Simulation summary

r²SCAN predicts that K2PdHg2Cl8 in C2/m has a computed E_gap of 1.87 eV.